Calculated properties

HSE gives a neutral O vacancy defect (v$_\text{O}$) (site 7 of 8) in Cd$_3$Ga$_2$GeO$_8$ in Cm (28 atoms/cell) a calculated widest gap in the density of states around E$_F$ of 1.293 eV and a calculated HOMO-LUMO gap of 1.293 eV.
HSE gives In$_2$TeMoO$_8$(010) surface in Cmmm (10.4 Å thin film) an ionization potential of 5.81 eV.